DFT results

La3Au2 (No. 12) / r2SCAN / energy of formation: -0.66 eV per atom
Ti3Co4Cu (No. 166) / r2SCAN / energy of formation: -0.28 eV per atom
PtAu3 (No. 139) / r2SCAN / energy of formation: 0.03 eV per atom
Sr2MgAg4In3 (P-4m2) / r2SCAN / energy of formation: -0.31 eV per atom
In2(N2H6)F8·2H2O (No. 2) / r²SCAN+rVV10 / energy of formation: -1.61 eV per atom
CaSc3Al8 (No. 156) / r2SCAN / energy of formation: -0.45 eV per atom
Pb4SiO4Br4 (No. 14) / r2SCAN / energy of formation: -1.63 eV per atom
Y6CrSb2 (No. 189) / r²SCAN+rVV10 / energy of formation: -0.66 eV per atom
Ca3Mg2Pd4 (No. 12) / r2SCAN / energy of formation: -0.63 eV per atom
Pd2Au3 (No. 123) / r2SCAN / energy of formation: -0.07 eV per atom
MnNi5Te (P4/mmm) / r2SCAN / energy of formation: -0.07 eV per atom
Ta4NbMo (C2/m) / r2SCAN / energy of formation: -0.07 eV per atom
Tl2CuF4 (No. 139) / r²SCAN+U / energy of formation: -1.93 eV per atom
LaInS2 (No. 194) / r²SCAN+rVV10 / energy of formation: -1.61 eV per atom
La3PdSi3 (No. 12) / r2SCAN / energy of formation: -0.89 eV per atom
Ca3GaSb3 (No. 64) / r²SCAN+rVV10 / energy of formation: -0.98 eV per atom
Rb2YAcO4 (No. 10) / r2SCAN / energy of formation: -2.81 eV per atom
AuSbOS (No. 4) / r2SCAN / energy of formation: -0.64 eV per atom
ZnBeF4 (I-4) / r2SCAN / energy of formation: -2.95 eV per atom
KN5 (No. 62) / r2SCAN / energy of formation: -0.01 eV per atom
NiPdZn2 (No. 123) / r2SCAN / energy of formation: -0.39 eV per atom
CrHfN (P4/nmm) / r2SCAN / energy of formation: -1.21 eV per atom
Li2PrDyO2Se2 (No. 99) / r2SCAN / energy of formation: -2.62 eV per atom
Zr5Si2As2 (No. 64) / r2SCAN / energy of formation: -1.14 eV per atom
MnF2·2H2O (C2/m) / r²SCAN+U+rVV10 / energy of formation: -1.70 eV per atom
Mg5Pd4Sn (No. 123) / r2SCAN / energy of formation: -0.60 eV per atom
NiPtCu3 (Pnma) / r2SCAN / energy of formation: -0.07 eV per atom
Tm4Zn5Ge6 (No. 36) / r2SCAN / energy of formation: -0.61 eV per atom
HfZrZn2Al (No. 38) / r2SCAN / energy of formation: -0.38 eV per atom
C20H30F6FeP (No. 12) / r²SCAN+rVV10 / energy of formation: -0.47 eV per atom
EuSb2O6 (P-31m) / r2SCAN / energy of formation: -2.06 eV per atom
CsTl2CdCl5 (No. 140) / r²SCAN+rVV10 / energy of formation: -1.55 eV per atom